First-principles data

[DFT-PBEsol] adsorbate-free Si(001)-(2x1), band of the bend of SiH bonded to three Si (2 modes per cell) at the reacting site after the step PH3(g) → PH2* + H* (at the two atoms of one dimer (bare Si and bare Si)), cell area 2.4 nm² (remark: not checked against measurements; the product may have lower forms; rough, from few k-points): sum of the two in-plane components of the infrared intensity per cell = 800 km/mol